Calculated properties

[PBEsol] tetragonal CaCu2P2 (I4/mmm, no. 139): density of states within about 0.2 eV of the Fermi level = 0.343 states/eV per atom